Computed values

Calculations on IrO2 [P42/mnm] with r2SCAN, for the best-conducting or the mean polarisation yield a first plasmon energy E_p (best-conducting or mean polarisation) of 8.63 eV.

Calculations on InSn4 [Cmmm] (wavelength: 532, thickness: 10) with PBEsol, for the best-conducting or the mean polarisation yield a first plasmon energy E_p (best-conducting or mean polarisation) of 12.95 eV.

With r2SCAN, for the best-conducting or the mean polarisation, we obtain for In3NbS2 [P-6m2] a first plasmon energy E_p (best-conducting or mean polarisation) of 9.51 eV.

With PBEsol, for the best-conducting or the mean polarisation, we obtain for SrCa3Pd [P4/mmm] (wavelength: 633, thickness: 10) a first plasmon energy E_p (best-conducting or mean polarisation) of 9.04 eV.

Calculations on CaInLi2 [Fm-3m] with r2SCAN+rVV10, for the best-conducting or the mean polarisation (remark: above a zero of ε1 at 1.21 eV that is too damped to count) yield a first plasmon energy E_p (best-conducting or mean polarisation) of 10.90 eV.

Calculations on CaPdZn [Pnma] with r2SCAN, for the best-conducting or the mean polarisation yield a first plasmon energy E_p (best-conducting or mean polarisation) of 6.81 eV.

With r2SCAN, for the best-conducting or the mean polarisation, we obtain for CaHgPb [P63mc] (remark: above a zero of ε1 at 0.40 eV that is too damped to count) a first plasmon energy E_p (best-conducting or mean polarisation) of 10.03 eV.

Calculations on GePd [Pm-3m] with r2SCAN, for the best-conducting or the mean polarisation yield a first plasmon energy E_p (best-conducting or mean polarisation) of 2.87 eV.

With PBEsol, for the best-conducting or the mean polarisation, we obtain for LiCaAg [Pnma] (wavelength: 350, thickness: 10) a first plasmon energy E_p (best-conducting or mean polarisation) of 4.54 eV.

With r2SCAN+rVV10, for the best-conducting or the mean polarisation, we obtain for H9La4 [P4/mmm] (wavelength: 633, thickness: 10) a first plasmon energy E_p (best-conducting or mean polarisation) of 1.15 eV.

With PBEsol, for the best-conducting or the mean polarisation, we obtain for InPd4RhSe [P4/mmm] (wavelength: 633, thickness: 10) a first plasmon energy E_p (best-conducting or mean polarisation) of 19.28 eV.

Calculations on LiSnSb [F-43m] (wavelength: 300, thickness: 10) with PBEsol, for the best-conducting or the mean polarisation yield a first plasmon energy E_p (best-conducting or mean polarisation) of 4.32 eV.